When an In atom (bonded to 6 O; 2.75 Å from the defect) at interstitial H (charge +1; as a hydroxyl; nearest metals Zn at 2.2 Å, Zn at 2.6 Å, In at 2.6 Å, In at 2.7 Å and In at 2.8 Å) in amorphous In-Ga-Zn-O (In:Ga:Zn = 4:2:3) is calculated with r²SCAN (remark: not checked against measurements; a learned potential made the glass; without the cell's charged background, about 0.2 eV higher per unit of positive charge; with the core hole its sign may differ), the initial-state chemical shift of the In 1s binding energy from its mean in the defect-free film is 0.08 eV and the defect-induced initial-state shift in the In 1s binding energy of the same atom is 0.32 eV.
When the F + Ba system (two neutral atoms in free space) (lowest state found, head-on (180° c.m. scattering), c.m. energies) is calculated with scalar-relativistic CCSD(T) (remark: not checked against measurements; a point of its curve is missing), the classical turning point at 1000 eV is 0.4935 Å.
We ran HSE06 (partly with r2SCAN force constants) + T-matrix and Boltzmann transport on the point defect B_Si in 3C-SiC (F-43m) (defect charge -1, concentration 1e20 cm⁻³, carrier-phonon scattering not included) (remark: the same calculation in r2SCAN missed its lab check on dopants that give free carriers; the defect's scattering is probably a little low) and found that its relative decrease in lattice thermal conductivity κL at 300 K is 19 % and its defect-induced thermal resistivity at 300 K is 0.44 m K/kW.
When iPrOH adsorbed on amorphous InGaZnO4 with 6.9 OH per nm² (coverage 0.86 per nm², intact) is calculated with RPBE-D3//r2SCAN+rVV10 (remark: not checked against measurements; one small patch, and a learned potential made the glass; the surface is metastable, as it has a lower form), the adsorption energy (negative if bound) is -0.84 eV.
When the transition state in the aqueous oxidation of the Ge-H bond of GeH(GeH3)2-H (a cluster model of germanium) by peracetic acid (3 further explicit waters, etchant at 1 mol/L, one-step oxidation; at this point: Ge-O forms, H-O forms, Ge-H breaks, O-O breaks and 2 H transfers) is calculated with ωB97M-V/SMD//B3LYP-D4 (remark: probably too high, as this functional overestimates saddles with a long O-O bond), the Wiberg bond index of the Ge–H bond to the leaving group is 0.68, the IAO partial charge of the central Ge is 0.20 e, the intrinsic atomic orbital (IAO) charge of the departing hydrogen is 0.01 e and the WBI(Ge–O, forming) is 0.11.
We ran r²SCAN on substitutional Tl on the Al site at the (10-10) IDB* in AlN (P6₃mc) (charge state 0) (remark: not checked against measurements) and found that its ΔE_seg (site adjacent to the fault plane, nearest position, negative = segregation favored) is 0.099 eV and its E_seg at the most stable site near the fault, negative for binding is -0.011 eV.
When magnesium-doped Hf₀.₅Zr₀.₅O₂, monoclinic P21/c polymorph, 3.12% cation-site substitution, 1.56% of O sites vacant as compensation (polar-phase (111) in-plane lattice, ε∥ = +3%, this phase in its lowest-energy epitaxial orientation, single quasirandom Zr₁₆Hf₁₅MgO₆₃ supercell) is calculated with r2SCAN+rVV10, the CN_eff(Mg) is 5.8, the mean Mg bond length is 2.127 Å, the CN_eff(Hf) is 6.7, the mean Hf bond length is 2.128 Å, the CN_eff(Zr) is 6.6 and the mean Zr bond length is 2.140 Å.
When the gas-phase reaction GeEtCl3 → GeEtCl2 + Cl is calculated with ωB97M(2)//PBE0-D3(BJ), the bond strength as the dissociation enthalpy at T = 298 K is 395.9 kJ/mol.
We ran r2SCAN+rVV10 on initially clean Cu(111) after adsorption of 6.1 Cl atoms per nm² (0.66 nm² surface cell) (remark: from a provisional projection) and found that its avg. ICOHP (Cu–Cu back bonds, intact), before modification, surface Cu binding 1 added Cl is -0.86 eV and its final-state average ICOHP of the unbroken back bonds to Cu of surface Cu atoms having 1 added Cl neighbors is -0.81 eV.
We ran r2SCAN + Boltzmann transport with a constant mean free path on Nb₂C (P-3m1) (r²SCAN geometry) (remark: not checked against measurements; the lattice has imaginary phonons at 295 K in one or more functionals) and found that its transverse orbital magnetoresistance ratio averaged over three axes for field times mean free path of 100 T nm is 2.8 %, its transverse orbital magnetoresistance ratio averaged over three axes for field times mean free path of 1000 T nm is 87 %, its three-axis-averaged longitudinal orbital magnetoresistance at Bλ = 100 T·nm is 1.9 % and its three-axis-averaged longitudinal orbital magnetoresistance at Bλ = 1000 T·nm is 43 %.
We ran B2GP-PLYP-D3(BJ)//ωB97X-D3(BJ) on gaseous SiH3(CH2SiMe3) (name: (trimethylsilylmethyl)silane) (remark: not checked against measurements) and found that its IE_v is 10.14 eV and its adiabatic ionization potential is 9.19 eV.
When the elementary step CH₃I* + * → CH₃* + I* on NiSi₂(111) with Si termination is calculated with optB88-vdW//rev-vdW-DF2 (remark: the same calculation in rev-vdW-DF2 missed its lab check), the Ea from the adsorbed reactant is 0.57 eV and the ETS relative to the gas-phase reactant is 0.14 eV.
We ran r²SCAN on an O atom (bonded to 2 In and 1 Zn at 2.04 to 2.08 Å) in amorphous indium-zinc oxide (5:1 In:Zn) (defect-free, melt-quenched sample 2) (remark: such values missed their lab check; a learned potential made the glass) and found that its oxygen-17 quadrupolar coupling C_Q is 2.71 MHz and its quadrupole asymmetry parameter η is 0.62.
We ran r2SCAN+rVV10 on a surface Mo atom (bonded to 10 Mo, and to N of the adsorbate; 0.1 Å above the adsorbate-free surface's top heavy atom) beside reacted SiMe3(NMe2) (split into C4H12NSi (on Mo) and CH3 (on Mo)) on bare Mo(110) (coverage 0.89 per nm²) (remark: other products may be lower) and found that its minimum Mo–Mo bond length is 2.70 Å, its largest bonded Mo–Mo distance is 3.21 Å and its surface–adsorbate Mo–N bond length is 2.27 Å.
We ran HSE on H interstitial near the amorphous Al₂O₃/amorphous InGaZn₄O₇ interface (3.9 Å inside a-Al₂O₃ from interface 1, coordinated by 1 O (q = +1) or 2 Al (q = -1)) (remark: one site in one model) and found that its total spin magnetic moment (q = +1) is 0.00 Bohr magnetons, its nearest-neighbour distance of the H atom (H–O), q = +1 is 0.969 Å and its intrinsic atomic orbital charge, H atom, q = +1 is 0.40 e.
When H interstitial near the amorphous ZrO₂/amorphous Al₂O₃ interface (2.7 Å inside a-Al₂O₃ from interface 1, coordinated by 1 O (q = +1) or 1 Al (q = -1)) is calculated with HSE (remark: one site in one model), the total spin magnetic moment (q = 0) is 1 Bohr magnetons, the intrinsic atomic orbital charge, H atom, q = 0 is 0.06 e and the maximum on-site spin moment from Hirshfeld partitioning, on H, charge state 0 is 0.48 Bohr magnetons.